First-principles data

crystal	space group	method	Hill shear modulus [GPa]	E_Hill [GPa]	second-order elastic constant C11 [GPa]	second-order elastic constant C12 [GPa]	second-order elastic constant C13 [GPa]	second-order elastic constant C33 [GPa]
TlGa2AlAs4	I-42m	BEEF-vdW	32.33	80.47	81.43	37.05	37.96	84.10